Simulation summary

Within OFR2, C3H6O (P21/c, no. 14) (remark: doubtful: it includes the strain energy of another functional's geometry) is found to have a formation energy of -0.28 eV atom⁻¹.
Within HSE06+D3(BJ), C14H18Ag2Cl4N2 (C2/m) (remark: doubtful: it includes the strain energy of another functional's geometry) is found to have a formation energy of -0.15 eV atom⁻¹.
TiGaBr6 (R-3, no. 148) was studied in SevenNet-0 (machine-learned potential), where its formation energy equals -1.05 eV atom⁻¹.
Within DFT-LDA, WMoSe6 (P3m1, no. 156) (remark: doubtful: it includes the strain energy of another functional's geometry) is found to have a formation energy of 0.23 eV atom⁻¹.